Bi2WO4(TeO3)2 (C2/c, no. 15); r2SCAN+rVV10; average on-site force constant of Bi 168 N/m; average on-site force constant of W 765 N/m; average on-site force constant of Te 444 N/m; average on-site force constant of O 208 N/m
BaSn2O3 (C2, no. 5); r2SCAN meta-GGA; average on-site force constant of Ba 91 N/m; average on-site force constant of Sn 224 N/m; average on-site force constant of O 149 N/m
RbTmO2 (R-3m); r2SCAN meta-GGA; average on-site force constant of Rb 58 N/m; average on-site force constant of Tm 238 N/m; average on-site force constant of O 136 N/m
AlSbO3 (R-3, no. 148); r2SCAN+rVV10; average on-site force constant of Al 334 N/m; average on-site force constant of Sb 360 N/m; average on-site force constant of O 261 N/m
monoclinic LiYO2 (P21/c); r2SCAN meta-GGA; average on-site force constant of Li 74 N/m; average on-site force constant of Y 265 N/m; average on-site force constant of O 160 N/m
Rb2GeF6 (P-3m1); r2SCAN meta-GGA; average on-site force constant of Rb 39 N/m; average on-site force constant of Ge 604 N/m; average on-site force constant of F 143 N/m
KNd(SO4)2 (P-1); r2SCAN meta-GGA; average on-site force constant of K 47 N/m; average on-site force constant of Nd 189 N/m; average on-site force constant of S 1239 N/m; average on-site force constant of O 362 N/m
TmP5 (P21/m, no. 11); r2SCAN meta-GGA; average on-site force constant of Tm 125 N/m; average on-site force constant of P 204 N/m
Rb2KH3 (Immm); r2SCAN+rVV10; average on-site force constant of Rb 27 N/m; average on-site force constant of K 25 N/m; average on-site force constant of H 21 N/m
MgCo2S4 (Fd-3m); r2SCAN meta-GGA; average on-site force constant of Mg 125 N/m; average on-site force constant of Co 253 N/m; average on-site force constant of S 175 N/m
Al4C2SeS (I-4); r2SCAN meta-GGA; average on-site force constant of Al 220 N/m; average on-site force constant of C 303 N/m; average on-site force constant of Se 172 N/m; average on-site force constant of S 150 N/m
Au2O(SeO3)2 (Pba2, no. 32); r2SCAN+rVV10; average on-site force constant of Au 459 N/m; average on-site force constant of Se 478 N/m; average on-site force constant of O 246 N/m
ErO(OH) (P21/m); r2SCAN meta-GGA; average on-site force constant of Er 270 N/m; average on-site force constant of O 281 N/m; average on-site force constant of H 285 N/m
MgBeTe2 (I-42d, no. 122); r2SCAN+rVV10; average on-site force constant of Mg 85 N/m; average on-site force constant of Be 92 N/m; average on-site force constant of Te 116 N/m
KAsO3 (P212121, no. 19); r2SCAN meta-GGA; average on-site force constant of K 33 N/m; average on-site force constant of As 769 N/m; average on-site force constant of O 267 N/m
Ba3CaF8 (I4/mmm); r2SCAN meta-GGA; average on-site force constant of Ba 125 N/m; average on-site force constant of Ca 91 N/m; average on-site force constant of F 62 N/m
Bi2Si3O9 (P63/m, no. 176); r2SCAN meta-GGA; average on-site force constant of Bi 239 N/m; average on-site force constant of Si 734 N/m; average on-site force constant of O 316 N/m
Cu2GeSe3 (Cc, no. 9); r2SCAN meta-GGA; average on-site force constant of Cu 67 N/m; average on-site force constant of Ge 169 N/m; average on-site force constant of Se 133 N/m
HgZnSeS (R3m); r2SCAN+rVV10; average on-site force constant of Hg 76 N/m; average on-site force constant of Zn 98 N/m; average on-site force constant of Se 127 N/m; average on-site force constant of S 131 N/m
TbN (Fm-3m, no. 225); r2SCAN meta-GGA; average on-site force constant of Tb 201 N/m; average on-site force constant of N 137 N/m
Sr6TiO8 (Fm-3m, no. 225); r2SCAN meta-GGA; average on-site force constant of Sr 131 N/m; average on-site force constant of Ti 256 N/m; average on-site force constant of O 122 N/m
AgMgNiF6 (C2/c); r2SCAN+U; average on-site force constant of Ag 181 N/m; average on-site force constant of Mg 192 N/m; average on-site force constant of Ni 259 N/m; average on-site force constant of F 112 N/m
Sr2Zn2O2SeS (P3m1); r2SCAN meta-GGA; average on-site force constant of Sr 118 N/m; average on-site force constant of Zn 127 N/m; average on-site force constant of O 157 N/m; average on-site force constant of Se 110 N/m; average on-site force constant of S 98 N/m
BiCuS (P1, no. 1); r2SCAN meta-GGA; average on-site force constant of Bi 86 N/m; average on-site force constant of Cu 67 N/m; average on-site force constant of S 120 N/m